| compound | case | method | remark | optical permittivity along a | optical permittivity along b | optical permittivity along c |
|---|---|---|---|---|---|---|
| perovskite SrTiO$_{3}$ with 2 Sr replaced by Pb in a supercell of 8 formula units | stress-free crystal modeled by one SQS with Pm symmetry, pseudocubic lattice constants a ≤ b ≤ c | DFT (LDA) | the same calculation in PBEsol on the r2SCAN+rVV10 structure missed its lab check | 6.70 | 6.61 | 6.51 |
| B1 CaO with 2 substitutional Be on the Ca sublattice per 16-formula-unit supercell | one quasi-random supercell, stress: none, space group: P-1, pseudocubic axes: a ≤ b ≤ c | PBEsol on r2SCAN+rVV10 geometries | this method missed its lab check | 3.69 | 3.70 | 3.69 |
| (110)-oriented CaTiO$_{3}$/CaHfO$_{3}$ perovskite superlattice | alternating 1 and 1 cation layers, zero stress, space group P21/c, pseudocubic axes with a ≤ b | DFT (PBEsol) | the same calculation in PBEsol on the r2SCAN+rVV10 structure missed its lab check | 5.09 | 5.03 | 4.76 |
| (Zn + Ta)-doped rutile TiO$_{2}$ (12-f.u. cell, Ti sites substituted with 4 Zn and 8 Ta) | zero-stress geometry in P42/mnm, lowest-energy atomic arrangement found, directions of the perfect rutile cell, taking a ≤ b | DFT (PBEsol) | the same calculation in PBEsol on the r2SCAN+rVV10 structure missed its lab check | 5.52 | 5.52 | 5.90 |
| CaTiO$_{3}$ (perovskite, 8 f.u.) with Nd-for-Ca substitution (×2) and Ca vacancy (×1) | lowest-energy configuration found, zero stress, Pmm2, pseudocubic axes a ≤ b ≤ c | PBEsol on r2SCAN+rVV10 geometries | this method missed its lab check | 5.98 | 6.22 | 5.81 |
| Ruddlesden-Popper phase Ca$_{4}$Ti$_{3}$O$_{10}$ | (001) film, 0% epitaxial strain, P21/c phase, ideal RP cell axes, a ≤ b | DFT (PBEsol) | the same calculation in PBEsol on the r2SCAN+rVV10 structure missed its lab check; the Ruddlesden-Popper cell can't hold tilts that may lower it | 5.69 | 5.69 | 5.49 |
| perovskite BaZrO$_{3}$:Mg,W (1 Mg_Zr + 1 W_Zr per 8 f.u.) | lowest-energy config. found, stress = 0, SG C2/m, pseudocubic a ≤ b ≤ c | DFT (LDA) | the same calculation in PBEsol on the r2SCAN+rVV10 structure missed its lab check | 4.96 | 4.96 | 4.94 |
| rock-salt CaO with 4 Sr for Ca in 16 formula units | one quasi-random cell, stress-free, space group Fmm2, pseudocubic axes a ≤ b ≤ c | PBEsol on r2SCAN+rVV10 geometries | this method missed its lab check | 3.87 | 3.87 | 3.86 |
| Ba-doped Sr$_{4}$Ti$_{3}$O$_{10}$ (Ruddlesden-Popper phase, 2 Sr replaced per 2 formula units) | lowest-energy arrangement found, stress-free, in I4mm, axes from the undistorted RP structure with a ≤ b | DFT (LDA) | the same calculation in PBEsol on the r2SCAN+rVV10 structure missed its lab check | 5.85 | 5.85 | 5.60 |
| perovskite CaTiO3 with 2 Er for Ti and 1 O vacancy in 8 formula units | lowest arrangement found, stress-free, space group P1, pseudocubic axes a ≤ b ≤ c | DFT (LDA) | the same calculation in PBEsol on the r2SCAN+rVV10 structure missed its lab check | 5.11 | 5.14 | 4.86 |
| Sn-doped Sr$_{5}$Ti$_{4}$O$_{13}$ (Ruddlesden-Popper phase, 2 Ti replaced per 2 formula units) | lowest arrangement found, stress-free, space group Cc, the ideal Ruddlesden-Popper cell's axes a ≤ b | DFT (LDA) | the same calculation in PBEsol on the r2SCAN+rVV10 structure missed its lab check | 5.36 | 5.36 | 5.17 |
| perovskite BaTiO$_{3}$:La,Li (1 La_Ba + 1 Li_Ba per 8 f.u.) | lowest-energy config. found, stress = 0, SG P4mm, pseudocubic a ≤ b ≤ c | DFT (PBEsol) | the same calculation in PBEsol on the r2SCAN+rVV10 structure missed its lab check | 6.31 | 6.31 | 5.60 |
| SrTiO$_{3}$ in the perovskite structure with 2 Na and 2 Ta substituting for Sr and Ti, respectively, per 8 f.u. | stress-free SQS, one configuration, sp. gr. Cm, pseudocubic c ≥ b ≥ a | PBEsol on r2SCAN+rVV10 geometries | this method missed its lab check | 5.71 | 5.81 | 5.81 |
| a (001) superlattice of perovskite SrTiO3 and SrZrO3 | 2 and 2 cation planes in turn, stress-free, space group Pmc21, pseudocubic axes a ≤ b | DFT (PBEsol) | the same calculation in PBEsol on the r2SCAN+rVV10 structure missed its lab check | 5.03 | 5.03 | 5.19 |
| anatase TiO2 with 2 W for Ti and 1 Ti vacancy in 16 formula units | lowest arrangement found, stress-free, space group C2, the ideal anatase cell's axes a ≤ b | DFT (LDA) | the same calculation in PBEsol on the r2SCAN+rVV10 structure missed its lab check | 6.59 | 6.59 | 5.95 |
| perovskite BaTiO$_{3}$ with 1 Ba replaced by Pb in a supercell of 8 formula units | unstressed R3m structure, pseudo-cubic axes ordered a ≤ b ≤ c | PBEsol on r2SCAN+rVV10 geometries | this method missed its lab check | 6.12 | 6.12 | 6.12 |
| CaTiO$_{3}$ in the perovskite structure with 1 Sr and 1 Hf substituting for Ca and Ti, respectively, per 8 f.u. | SQS, no configurational averaging, zero stress, space group: P1, pseudocubic axes: a ≤ b ≤ c | DFT (PBEsol) | the same calculation in PBEsol on the r2SCAN+rVV10 structure missed its lab check | 5.91 | 5.82 | 5.84 |
| rutile TiO$_{2}$ with 1 Ti replaced by B and 1 interstitial hydrogen in a supercell of 16 formula units | stress-free P1 cell, most stable atomic arrangement found, axes from the ideal rutile unit cell (a ≤ b) | DFT (LDA) | the same calculation in PBEsol on the r2SCAN+rVV10 structure missed its lab check; the rutile cell can't hold a distortion that may lower it | 6.88 | 6.92 | 8.07 |
| B1 MgO with 8 substitutional Cd on the Mg sublattice per 16-formula-unit supercell | SQS, no configurational averaging, zero stress, space group: P1, pseudocubic axes: a ≤ b ≤ c | PBEsol on r2SCAN+rVV10 geometries | this method missed its lab check | 4.81 | 4.81 | 4.81 |
| rock-salt SrO with 1 Be for Sr in 16 formula units | stress-free, space group R3m, pseudocubic axes a ≤ b ≤ c | DFT (PBEsol) | the same calculation in PBEsol on the r2SCAN+rVV10 structure missed its lab check | 3.79 | 3.79 | 3.79 |
| Ba-doped Sr$_{5}$Ti$_{4}$O$_{13}$ (Ruddlesden-Popper phase, 4 Sr replaced per 2 formula units) | lowest arrangement found, stress-free, space group Fmm2, the ideal Ruddlesden-Popper cell's axes a ≤ b | DFT (LDA) | the same calculation in PBEsol on the r2SCAN+rVV10 structure missed its lab check | 6.02 | 6.02 | 5.80 |
| rutile TiO$_{2}$ with 1 Ti replaced by In and 1 interstitial lithium in a supercell of 16 formula units | stress-free P1 cell, most stable atomic arrangement found, axes from the ideal rutile unit cell (a ≤ b) | DFT (PBEsol) | the same calculation in PBEsol on the r2SCAN+rVV10 structure missed its lab check; the rutile cell can't hold a distortion that may lower it | 6.64 | 6.68 | 7.99 |
| CaTiO$_{3}$ in the perovskite structure with 4 Na and 4 Ta substituting for Ca and Ti, respectively, per 8 f.u. | SQS, no configurational averaging, zero stress, space group: P1, pseudocubic axes: a ≤ b ≤ c | DFT (LDA) | the same calculation in PBEsol on the r2SCAN+rVV10 structure missed its lab check | 5.70 | 5.65 | 5.58 |
| B1 MgO with 4 substitutional Zn on the Mg sublattice per 16-formula-unit supercell | one quasi-random cell, stress-free, space group Fmm2, pseudocubic axes a ≤ b ≤ c | DFT (PBEsol) | the same calculation in PBEsol on the r2SCAN+rVV10 structure missed its lab check | 3.60 | 3.60 | 3.64 |